Calculated properties

Q: What does PET-MAD-S 1.6 (machine-learned potential) give for GeSi₂N₄ (P2₁/m) (-2.4% biaxial strain in the (001) plane)?
A: The elastic strain energy is 17.23 meV atom⁻¹ and the mean in-plane normal stress in the tension-positive convention is -10.84 GPa.